Computed values

Within DFT (r2SCAN), Sc3Au5 [P4/mmm] is found to have a formation energy per atom of -0.86 eV/atom. Within DFT (r2SCAN), Sr3CaSi4O12 [C2] is found to have a formation energy per atom of -3.18 eV/atom. Pb5ZrTi4O15 [Cmm2] was studied in r²SCAN+rVV10, where its formation energy per atom equals -2.63 eV/atom. Fe7Ni3 [P4/mmm] was studied in DFT (r2SCAN), where its formation energy per atom equals -0.04 eV/atom. Within DFT (r2SCAN), Fe4O5 [Cmcm] is found to have a formation energy per atom of -1.50 eV/atom. Within DFT (r2SCAN), Li2CN2 [I4/mmm] is found to have a formation energy per atom of -0.77 eV/atom. V3Mo2B6 [Cmmm] was studied in DFT (r2SCAN), where its formation energy per atom equals -0.75 eV/atom. HoNiO3 [Pnma] was studied in DFT (r2SCAN), where its formation energy per atom equals -2.57 eV/atom. KNi2S2 [I4/mmm] was studied in DFT (r2SCAN), where its formation energy per atom equals -0.74 eV/atom. Within DFT (r2SCAN), Dy2AlS [Cmcm] is found to have a formation energy per atom of -1.38 eV/atom. Within DFT (r2SCAN), orthorhombic TiNiSi [Pnma] is found to have a formation energy per atom of -0.87 eV/atom. YNiBC [P4/nmm] was studied in DFT-PBEsol, where its formation energy per atom equals -0.56 eV/atom.